First-principles data

single Sr atom on free-standing ML h-BN with an N-rich 5-7 tilt grain boundary (N-N bonds, misorientation 21.8°) was studied in r2SCAN+rVV10 (remark: this method missed its lab check), where its binding energy at the most stable site, relative to the free atom (positive = bound) equals 2.07 eV, its penetration transition-state energy vs. free atom equals 3.25 eV, its energy at the most stable site relative to bulk Sr equals -0.10 eV, its relative energy of the pass-through transition state (zero: Sr atom in its bulk) equals 5.23 eV, its ΔE_min (ref. adatom on pristine sheet) equals -1.85 eV and its ΔETS for passing through the sheet (ref. adatom on pristine sheet) equals 3.48 eV.
Within HSE06+rVV10 on r2SCAN+rVV10 geometries, one Sr atom on free-standing pristine monolayer 1T-HfS2 (remark: the same calculation in r2SCAN+rVV10 missed its lab check) is found to have a binding energy at the most stable site, relative to the free atom (positive = bound) of 3.33 eV.
The O-S pair (interstitial O and interstitial S) in Al₂Cu (#140) (structure: θ phase, supercell: 96 sites, pair distance: 2.84 Å, shared host neighbors: 2, Al neighbors: 4 for O, 4 for S) was studied in r²SCAN (remark: not checked against measurements; the lone S has another site of nearly the same energy; may not be converged with the k-mesh), where its binding energy Eb (positive values indicate an attractive interaction) equals 0.013 eV.
The Mn-N pair (Mn on Co's site and interstitial N) in Co (#225) (1.91 Å pair in a 108-site cell, 4 host atoms common to both first shells, N–Co coordination number 5) was studied in RPBE on rescaled r2SCAN geometries (remark: not checked against measurements; the functionals find different magnetic states), where its binding energy Eb (positive values indicate an attractive interaction) equals 0.240 eV.
one Ti atom on free-standing pristine monolayer h-BN, at 6% biaxial tension was studied in RPBE on r2SCAN+rVV10 geometries (remark: the same calculation in r2SCAN+rVV10 missed its lab check), where its binding energy at the most stable site, relative to the free atom (positive = bound) equals 0.71 eV and its penetration transition-state energy vs. free atom equals 2.44 eV.
Within RPBE on rescaled r2SCAN geometries, the C-O pair (C off-centre on a vacant Ni site and O off-centre on a vacant Ni site) in AlNi (#221) (CsCl structure type, 108-site cell, pair separation 5.20 Å (site separation 4.96 Å), no common host neighbour, C with 1 Ni and 4 Al neighbours, O with 4 Al and 1 Ni neighbours) (remark: not checked against measurements; the lone C has another site of nearly the same energy; may include binding to the vacancies beside the guests) is found to have a binding energy Eb (positive values indicate an attractive interaction) of 0.071 eV.
Within PBEsol on rescaled r2SCAN geometries, the Cu-N pair (Cu on Mo's site and interstitial N) in Mo (#229) (2.49 Å pair in a 108-site cell, 2 host atoms common to both first shells, N–Mo coordination number 5) (remark: not checked against measurements; the interaction reaches far, so further shells and periodic images may matter) is found to have a binding energy Eb (positive values indicate an attractive interaction) of 0.032 eV.
The Ta-Ta pair (Ta on Cu's site) in Cu (#225) (supercell size: 108 sites) was studied in PBEsol on rescaled r2SCAN geometries (remark: the same calculation in r2SCAN missed its lab check on indium's pairs in Cu and Ag; the interaction reaches far, so further shells and periodic images may matter), where its binding energy Eb in the most energetically favorable arrangement identified (positive values indicate attraction) equals 0.176 eV.
Within rev-vdW-DF2 on r2SCAN+rVV10 geometries, isolated Ca atom on defective free-standing ML GaS (one V_S, upper face) (remark: the same calculation in r2SCAN+rVV10 missed its lab check; a lower state that displaces an atom of the sheet isn't counted) is found to have a binding energy at the most stable site, relative to the free atom (positive = bound) of 2.49 eV and a ΔE_min (ref. adatom on pristine sheet) of -0.91 eV.
The H-O pair (interstitial H and O off-centre on a vacant Ni site) in NiSi (Pnma) (MnP type structure, 96-site supercell, 2.68 Å apart, sharing no host neighbours, H beside 3 Ni and 1 Si, O beside 3 Si) was studied in RPBE on rescaled r2SCAN geometries (remark: not checked against measurements; may include binding to the vacancy beside O), where its binding energy Eb (positive values indicate an attractive interaction) equals 0.025 eV.
Within HSE06-D3(BJ) on r2SCAN+rVV10 geometries, one Si guest atom on suspended monolayer graphene with a V2 vacancy in which the 4 rim carbons are replaced by N (remark: barely checked against measurements) is found to have an adsorption energy at the most favorable site (isolated-atom reference, positive if exothermic) of 6.62 eV and a relative stability vs an adatom on the pristine sheet at the deepest site (negative = more stable) of -6.08 eV.
Within RPBE on r2SCAN+rVV10 geometries, one In atom on free-standing pristine graphene sheet under 6% biaxial tension (remark: the same calculation in r2SCAN+rVV10 missed its lab check) is found to have a binding energy at the most stable site, relative to the free atom (positive = bound) of 0.89 eV and a penetration transition-state energy vs. free atom of 8.52 eV.